Calculated properties

## ferroelectric Pca2_1 Hf0.5Zr0.5O2(001) film sandwiched between Ti-terminated TiN(111) electrodes under short-circuit conditions, film 8 cation planes thick, ordered alloy, rock-salt TiN strained in-plane to the film, abrupt one-domain model, polarization measured against cubic fluorite, Nb-for-metal substitution in the electrode's first plane at the top interface, polarization away from the top interface
r2SCAN+rVV10 results
remark: not checked against measurements; the film became distorted at an interface
out-of-plane polarization in the film's middle as a share of the bulk's: 89 %

## wurtzite Zn0.67Mg0.33O(0001) film sandwiched between C-terminated TaC(111) electrodes under short-circuit conditions, 8 cation layers thick, ordered alloy with minority cations in zigzag chains, rock-salt TaC strained to match the film, abrupt interfaces, single domain
r2SCAN+rVV10 results
remark: not checked against measurements; a band edge is near the Fermi level in r2SCAN+rVV10, so carriers may spill into the film
out-of-plane polarization in the film's middle as a share of the bulk's: 106 %